Simulation summary

Si₃N₄/Al₀.₂₅Ga₀.₇₅N (polar faces), Al atom (bonded to 4 N at 1.80 to 2.00 Å; 1.8 Å from the defect's centre; 1.3 Å into the Al0.25Ga0.75N from the interface at the N face (000-1) of Al0.25Ga0.75N) at an N dangling bond (backed by two Al and one Ga) (charge -1; 0.9 Å into the Al0.25Ga0.75N from the interface at the N face (000-1) of Al0.25Ga0.75N) in a stack by HSE06 ΔSCF (remark: atoms' shifts narrowly missed their lab check; one small model of the interface; the frozen core made Al's shifts 12% off in test molecules) -> Al 2p binding energy shift referenced to the average in the interior of defect-free Al₀.₂₅Ga₀.₇₅N -0.40 eV
amorphous InGaZnO₄ capped with amorphous Al₂O₃, Al atom (bonded to 4 O at 1.72 to 1.87 Å; bonded to the added O; 3.8 Å into the amorphous Al2O3 from the interface) at interstitial O (charge 0; 2.3 Å into the amorphous Al2O3 from the interface) in a stack by HSE06 ΔSCF (remark: atoms' shifts narrowly missed their lab check; one small model of the interface; includes a wider rearrangement of the stack; atoms move off their sites; the frozen core made Al's shifts 12% off in test molecules) -> Al 2p binding energy shift with respect to the same atom without the defect 0.84 eV
hexagonal La₂O₃ [No. 164], silicon-for-lanthanum substitution paired with an aluminum-for-lanthanum substitution, charge -1, atom: Al with 4 O at 1.76 to 1.81 Å, part of the defect by r2SCAN ΔSCF (remark: such values missed their lab check, which had only other elements) -> Al 2p binding energy minus that of aluminum substituting for lanthanum in charge state 0 -0.29 eV, Al 2p initial-state CLS vs. Al_La (q = 0) -0.28 eV, core-hole screening contribution to the Al 2p binding-energy shift with respect to substitutional Al_La with charge 0 -0.01 eV
cubic Y₂O₃ [No. 206], hafnium-for-yttrium substitution paired with an aluminum-for-yttrium substitution, charge -1, on the Y site with 6 O at 2.25 to 2.33 Å and the Y site with 6 O at 2.28 Å, atom: Al with 2 O at 1.77 to 1.79 Å, part of the defect by r2SCAN ΔSCF (remark: such values missed their lab check, which had only other elements) -> Al 2p binding energy minus that of aluminum substituting for yttrium in charge state 0 -1.39 eV, Al 2p initial-state CLS vs. Al_Y (q = 0) -0.86 eV, core-hole screening contribution to the Al 2p binding-energy shift with respect to substitutional Al_Y with charge 0 -0.53 eV